Formula; Symmetry; Theory; Remark; Result; measured
InGa2Al2P5; Imm2; PET-OMAD-S (machine-learned potential); -; "GH 39.73 GPa; polycrystalline Young's modulus (Hill) 101.7 GPa; νH 0.280; theoretical Vickers hardness (Hv, empirical model) 5.999 GPa; longitudinal sound speed in the polycrystalline material 5.987 km/s; speed of sound (shear waves, polycrystal) 3.309 km/s"; -
gallium(III) telluride; Imm2; PBEsol; -; "GH 17.65 GPa; polycrystalline Young's modulus (Hill) 43.68 GPa; νH 0.238; longitudinal sound speed in the polycrystalline material 3.008 km/s; speed of sound (shear waves, polycrystal) 1.765 km/s; ΘD (elastic) 186.2 K"; Ga2Te3 (zinc-blende, F-43m): Debye temperature 245 K (polycrystal, from elastic constants, sound velocities)
Hg2Zn2STe2Se; Pm; Stillinger-Weber (force field); -; "GH 22.63 GPa; polycrystalline Young's modulus (Hill) 60.52 GPa; νH 0.337; longitudinal sound speed in the polycrystalline material 3.667 km/s; speed of sound (shear waves, polycrystal) 1.818 km/s; ΘD (elastic) 201.9 K"; -
Sn6SeTe5; C2/m; PBEsol; -; "GH 28.97 GPa; polycrystalline Young's modulus (Hill) 72.36 GPa; νH 0.249; longitudinal sound speed in the polycrystalline material 3.642 km/s; speed of sound (shear waves, polycrystal) 2.106 km/s; ΘD (elastic) 223.3 K"; -
Na2MgSnSe4; I-4; MACE-MPA-0 (machine-learned potential); doubtful: it relaxed to a cell whose proportions differ from the given one's by over 8%; "GH 6.91 GPa; polycrystalline Young's modulus (Hill) 18.97 GPa; elastic stiffness coefficient c11 42.46 GPa; elastic stiffness coefficient c12 21.63 GPa; elastic stiffness coefficient c13 23.73 GPa; elastic stiffness coefficient c33 22.46 GPa"; -
CuAgGa2Br8; C2; HSE06; -; "GH 3.44 GPa; polycrystalline Young's modulus (Hill) 8.54 GPa; frequency of the highest optical mode at Γ in the computed cell 279.3 cm^-1; formation energy referenced to the I-4 phases of CuGaBr4 and AgGaBr4 1.017 meV atom⁻¹; νH 0.243; longitudinal sound speed in the polycrystalline material 1.634 km/s"; -
BSiPN4; R3; PET-OMat-S (machine-learned potential); -; "GH 94.36 GPa; polycrystalline Young's modulus (Hill) 245.5 GPa; elastic stiffness coefficient c11 439.6 GPa; elastic stiffness coefficient c12 112.1 GPa; elastic stiffness coefficient c13 100.4 GPa; elastic stiffness coefficient c33 355.0 GPa"; -
Au2CaSnS3Te; Cm; PET-MAD-S 1.6 (machine-learned potential); -; "GH 11.05 GPa; polycrystalline Young's modulus (Hill) 29.87 GPa; νH 0.352; longitudinal sound speed in the polycrystalline material 2.838 km/s; speed of sound (shear waves, polycrystal) 1.356 km/s; ΘD (elastic) 151.7 K"; -
Rh5PtAu2Zn4; I4/mmm; PET-OMAD-S (machine-learned potential); -; "GH 61.01 GPa; polycrystalline Young's modulus (Hill) 165.9 GPa; frequency of the highest optical mode at Γ in the computed cell 245.1 cm^-1; formation energy referenced to the P4/mmm phases of Pt3AuZn2 and Rh3AuZn2 -4.796 meV atom⁻¹; νH 0.359; longitudinal sound speed in the polycrystalline material 4.529 km/s"; -
ZrVN2; P-6; PET-MAD-S 1.6 (machine-learned potential); -; "GH 140.4 GPa; polycrystalline Young's modulus (Hill) 352.4 GPa; elastic stiffness coefficient c11 435.3 GPa; elastic stiffness coefficient c12 168.2 GPa; elastic stiffness coefficient c13 112.3 GPa; elastic stiffness coefficient c33 503.2 GPa"; -
Eu2CdBi2; Cmc21; PET-OMat-S (machine-learned potential); -; "GH 16.48 GPa; polycrystalline Young's modulus (Hill) 41.39 GPa; νH 0.255; longitudinal sound speed in the polycrystalline material 2.486 km/s; speed of sound (shear waves, polycrystal) 1.425 km/s; ΘD (elastic) 145.3 K"; -
NaLaIn2Cl6; R3; PBEsol; -; "GH 4.71 GPa; polycrystalline Young's modulus (Hill) 12.84 GPa; elastic stiffness coefficient c11 27.25 GPa; elastic stiffness coefficient c12 19.54 GPa; elastic stiffness coefficient c13 11.59 GPa"; -
AuPd2In; I4/mmm; PET-OMAD-S (machine-learned potential); -; "GH 44.33 GPa; polycrystalline Young's modulus (Hill) 121.5 GPa; elastic stiffness coefficient c11 204.9 GPa; elastic stiffness coefficient c12 114.6 GPa; elastic stiffness coefficient c13 144.6 GPa; elastic stiffness coefficient c33 183.8 GPa"; -
ordered Sr0.5Ca0.5F; R-3m; PET-MAD-S 1.6 (machine-learned potential); -; "GH 28.16 GPa; polycrystalline Young's modulus (Hill) 70.33 GPa; elastic stiffness coefficient c11 81.21 GPa; elastic stiffness coefficient c12 26.79 GPa; elastic stiffness coefficient c13 27.25 GPa; elastic stiffness coefficient c33 96.02 GPa"; -
W2MoS5Te; Cm; GFN1-xTB (tight binding); -; "GH 51.52 GPa; polycrystalline Young's modulus (Hill) 124.5 GPa; νH 0.208"; -
CGe4Si; P3m1; GFN1-xTB (tight binding); -; "GH 13.34 GPa; polycrystalline Young's modulus (Hill) 38.13 GPa; elastic stiffness coefficient c11 104.7 GPa; elastic stiffness coefficient c12 97.92 GPa; elastic stiffness coefficient c13 59.31 GPa; elastic stiffness coefficient c33 165.6 GPa"; -
InGaAl2B2Sb6; Cm; PET-OMat-S (machine-learned potential); -; "GH 26.70 GPa; polycrystalline Young's modulus (Hill) 68.43 GPa; frequency of the highest optical mode at Γ in the computed cell 517.2 cm^-1; formation energy referenced to the P3m1 phases of InAlBSb3 and GaAlBSb3 3.818 meV atom⁻¹; νH 0.282; theoretical Vickers hardness (Hv, empirical model) 4.031 GPa"; -
Mo3IrRhAl3; P3m1; PET-OMAD-S (machine-learned potential); -; "GH 76.70 GPa; polycrystalline Young's modulus (Hill) 204.1 GPa; elastic stiffness coefficient c11 319.2 GPa; elastic stiffness coefficient c12 152.8 GPa; elastic stiffness coefficient c13 128.4 GPa; elastic stiffness coefficient c33 344.3 GPa"; -
Ag2ZnGeTe4; I-42m; PET-OMat-S (machine-learned potential); -; "GH 15.43 GPa; polycrystalline Young's modulus (Hill) 40.93 GPa; elastic stiffness coefficient c11 51.58 GPa; elastic stiffness coefficient c12 32.14 GPa; elastic stiffness coefficient c13 33.44 GPa; elastic stiffness coefficient c33 53.24 GPa"; -
BaLuO6I; P312; MACE-MPA-0 (machine-learned potential); -; "GH 33.28 GPa; polycrystalline Young's modulus (Hill) 86.46 GPa; elastic stiffness coefficient c11 150.4 GPa; elastic stiffness coefficient c12 76.35 GPa; elastic stiffness coefficient c13 32.41 GPa; elastic stiffness coefficient c33 95.46 GPa"; -
SrCaAsI; R3m; PET-OMAD-S (machine-learned potential); -; "GH 18.92 GPa; polycrystalline Young's modulus (Hill) 46.69 GPa; elastic stiffness coefficient c11 62.12 GPa; elastic stiffness coefficient c12 17.85 GPa; elastic stiffness coefficient c13 15.93 GPa; elastic stiffness coefficient c33 43.33 GPa"; -
CdHg2ZnTe4; Pm; Stillinger-Weber (force field); -; "GH 17.21 GPa; polycrystalline Young's modulus (Hill) 45.79 GPa; frequency of the highest optical mode at Γ in the computed cell 253.8 cm^-1; formation energy referenced to the Pm phases of Cd3ZnTe4 and Hg3ZnTe4 0.040 meV atom⁻¹; νH 0.331; longitudinal sound speed in the polycrystalline material 3.119 km/s"; -
Rb2KTlCl4; P2/m; PBEsol; -; "GH 8.64 GPa; polycrystalline Young's modulus (Hill) 22.46 GPa; νH 0.301; longitudinal sound speed in the polycrystalline material 2.943 km/s; speed of sound (shear waves, polycrystal) 1.571 km/s"; -
Sc2ZnSnO6; R3; rigid-ion Morse (force field); -; "GH 85.52 GPa; polycrystalline Young's modulus (Hill) 220.5 GPa; elastic stiffness coefficient c11 305.1 GPa; elastic stiffness coefficient c12 126.4 GPa; elastic stiffness coefficient c13 110.2 GPa; elastic stiffness coefficient c33 269.2 GPa"; -
Mg2Zn3Se4Te; R3m; SevenNet-l3i5 (machine-learned potential); -; "GH 17.71 GPa; polycrystalline Young's modulus (Hill) 47.17 GPa; elastic stiffness coefficient c11 74.68 GPa; elastic stiffness coefficient c12 34.13 GPa; elastic stiffness coefficient c13 29.60 GPa; elastic stiffness coefficient c33 83.62 GPa"; -
YRh3Al2; P6/mmm; PET-OMat-S (machine-learned potential); -; "GH 76.00 GPa; polycrystalline Young's modulus (Hill) 193.5 GPa; elastic stiffness coefficient c11 238.0 GPa; elastic stiffness coefficient c12 75.38 GPa; elastic stiffness coefficient c13 98.53 GPa; elastic stiffness coefficient c33 261.3 GPa"; -
Ba2Co2RhAuB4; C222; PET-OMat-S (machine-learned potential); -; "GH 54.49 GPa; polycrystalline Young's modulus (Hill) 135.4 GPa; νH 0.243; longitudinal sound speed in the polycrystalline material 4.705 km/s; speed of sound (shear waves, polycrystal) 2.742 km/s; ΘD (elastic) 353.2 K"; -
CdHg6S7; R3m; SevenNet-0 (machine-learned potential); -; "GH 8.51 GPa; polycrystalline Young's modulus (Hill) 24.03 GPa; elastic stiffness coefficient c11 60.81 GPa; elastic stiffness coefficient c12 39.63 GPa; elastic stiffness coefficient c13 35.21 GPa; elastic stiffness coefficient c33 68.49 GPa"; -
Li2NbAsO6; R-3; SevenNet-0 (machine-learned potential); -; "GH 101.8 GPa; polycrystalline Young's modulus (Hill) 249.6 GPa; elastic stiffness coefficient c11 280.3 GPa; elastic stiffness coefficient c12 65.46 GPa; elastic stiffness coefficient c13 97.70 GPa; elastic stiffness coefficient c33 284.5 GPa"; -
TaCu3; Fm-3m; PET-MAD-S 1.6 (machine-learned potential); -; "GH 41.81 GPa; polycrystalline Young's modulus (Hill) 116.6 GPa; elastic stiffness coefficient c11 280.0 GPa; elastic stiffness coefficient c12 94.68 GPa; elastic stiffness coefficient c13 176.8 GPa; elastic stiffness coefficient c33 197.8 GPa"; -
TiTaRu2; Cmcm; PET-OMat-S (machine-learned potential); -; "GH 70.59 GPa; polycrystalline Young's modulus (Hill) 191.8 GPa; νH 0.358; longitudinal sound speed in the polycrystalline material 5.231 km/s; speed of sound (shear waves, polycrystal) 2.457 km/s; ΘD (elastic) 331.7 K"; -
Sr2CaMgO4; Cmmm; rigid-ion Morse (force field); -; "GH 45.93 GPa; polycrystalline Young's modulus (Hill) 115.6 GPa; frequency of the highest optical mode at Γ in the computed cell 573.5 cm^-1; νH 0.259; longitudinal sound speed in the polycrystalline material 5.734 km/s; speed of sound (shear waves, polycrystal) 3.273 km/s"; -